Calculated properties

gallium arsenide (GaAs), V$_{As}$–C$_{As}$, charge state +2, Cs symmetry
functional: r²SCAN
mean C–Ga distance over 3 neighbors of the defect C atom in a 64-site cell with one k-point: 2.027 Å
total spin magnetic moment: 0 Bohr magnetons